r2SCAN meta-GGA gives CaPb4TeSe4 [I4/m] an excess enthalpy over a mechanical mixture of I4/m CaPb₄Te₅ and I4/m CaPb₄Se₅ of 15.94 meV/atom.